Computed values

formula, space group, system, method, remark, ΔEf [eV]
GaIn2Te2Se, I4mm, "neutral V(Te) (next to 4 Ga and 2 In), 30-atom simulation cell, with respect to the elemental phases", r²SCAN, -, 0.70
BiSb2Te4, R-3m, "neutral Sb(Te) (3-fold site), 28-atom simulation cell, with respect to the elemental phases", vdW-DF2, doubtful: it includes the strain energy of another functional's geometry, -0.34
Al6Ag6La, C2/m, "neutral B(i), 26-atom simulation cell, with respect to the elemental phases", r2SCAN-L, doubtful: it includes the strain energy of another functional's geometry, 1.64
CuAg3Ba4, Pmm2, "neutral V(Ba) (next to 7 Ag), 32-atom simulation cell, with respect to the elemental phases", r²SCAN, -, 1.63
VRuCoSi3, R3m, "neutral Ru vacancy, 24-atom cell, from the pure elements", HSE, doubtful: it includes the strain energy of another functional's geometry, 1.40
Ga4Au3Ba2Ge, P-4m2, "neutral V(Au) (4-fold site), 30-atom simulation cell, with respect to the elemental phases", r2SCAN+SOC, doubtful: it includes the strain energy of another functional's geometry, 0.78
InLaO, P4/nmm, "neutral H(i), 24-atom simulation cell, with respect to the elemental phases", r²SCAN, -, -0.14
Zn2Co2Cr, I4/mmm, "neutral Co(Cr), 25-atom simulation cell, with respect to the elemental phases", BLYP, doubtful: it includes the strain energy of another functional's geometry, 0.06
CsCuSe, Cmcm, "neutral Cs interstitial, 36-atom cell, from the pure elements", MACE-MPA-0+D3(BJ) (machine-learned potential), -, -0.20
Zn2Ir4ZrHf, P4/mmm, "neutral V(Ir), 32-atom simulation cell, with respect to the elemental phases", r2SCAN+SOC, -, 1.50
RbKBrI, P4/mmm, "neutral Br vacancy, 32-atom cell, from the pure elements", r²SCAN, doubtful: it includes the strain energy of another functional's geometry, 4.49
SnSSe, P3m1, "neutral S(Sn) (site 3 of 4), 36-atom simulation cell, with respect to the elemental phases", PBEsol+D3, doubtful: it includes the strain energy of another functional's geometry, 1.62
Ni2Pt3Y, P6/mmm, "neutral H(i), 36-atom simulation cell, with respect to the elemental phases", HSE, doubtful: it includes the strain energy of another functional's geometry, 0.47
AuNiTe4, P2/m, "neutral H(i), 24-atom simulation cell, with respect to the elemental phases", BEEF-vdW, doubtful: it includes the strain energy of another functional's geometry, 0.82
Mg2GeO4, R-3, "neutral V(Mg) (site 1 of 2), 42-atom simulation cell, with respect to the elemental phases", DFT-LDA, doubtful: it includes the strain energy of another functional's geometry, 10.08
GaZr4Si, I422, "neutral V(Si), 24-atom simulation cell, with respect to the elemental phases", PET-OMAD-S (machine-learned potential), -, 3.57
Bi2RuZr6, P31m, "neutral Zr(Bi), 27-atom simulation cell, with respect to the elemental phases", GGA-PBEsol, -, 1.91
Ga7PAs6, R3m, "neutral V(Ga) (site 7 of 7), 42-atom simulation cell, with respect to the elemental phases", r2SCAN+rVV10+SOC, doubtful: it includes the strain energy of another functional's geometry, 3.69
SrHf3N4, P63/mmc, "neutral Sr interstitial, 48-atom cell, from the pure elements", GGA-PBEsol, -, 9.38
ZrAg2Rb2Se2Te2, C2, "neutral Se(Ag) (site 2 of 2), 36-atom simulation cell, with respect to the elemental phases", r2SCAN+rVV10, doubtful: it includes the strain energy of another functional's geometry, 1.25
Bi4Ag3YBa2, P-4m2, "neutral V(Ba), 30-atom simulation cell, with respect to the elemental phases", r²SCAN, -, 2.43
Zr12HfMg3, P4/mmm, "neutral Hf(i), 32-atom simulation cell, with respect to the elemental phases", r²SCAN, -, 4.01
Zn8S4Se3Te, Pmm2, "neutral V(Se) (site 1 of 2), 32-atom simulation cell, with respect to the elemental phases", PET-MAD-S 1.6 (machine-learned potential), -, 3.74
Ge5S2Se2Te, Cm, "neutral Te(Se) (site 2 of 2), 30-atom simulation cell, with respect to the elemental phases", PET-MAD-S 1.6 (machine-learned potential), doubtful: it relaxed to a cell whose proportions differ from the given one's by over 8%, 0.36
In8CuAg3, P422, "neutral Cu(Ag) (site 1 of 3), 24-atom simulation cell, with respect to the elemental phases", GGA-PBEsol, -, 0.10
In2GaAlN4, P-42m, "neutral Al-on-Ga antisite, 32-atom cell, from the pure elements", HSE, -, -1.81
GaRuSc, P-62m, "neutral Ru(Ga) (next to 3 Ru and 6 Sc), 27-atom simulation cell, with respect to the elemental phases", HSE, doubtful: it includes the strain energy of another functional's geometry, 1.60
Ni4SrSbAs2, P4/mmm, "neutral O(i), 32-atom simulation cell, with respect to the elemental phases", vdW-DF-cx, doubtful: it includes the strain energy of another functional's geometry, -1.64
Pd2HfP2, P-3m1, "neutral Hf(P), 30-atom simulation cell, with respect to the elemental phases", HSE, doubtful: it includes the strain energy of another functional's geometry, 1.67
Pt2YSrP2, P-3m1, "neutral Pt(Y), 24-atom simulation cell, with respect to the elemental phases", MACE-MPA-0 (machine-learned potential), -, 4.47
Al4In3ScN8, C2, "neutral Sc(In) (site 2 of 2), 32-atom simulation cell, with respect to the elemental phases", HSE, -, -3.52
ScCu4P2, P42/mnm, "neutral P vacancy, 28-atom cell, from the pure elements", HSE, doubtful: it includes the strain energy of another functional's geometry, 2.28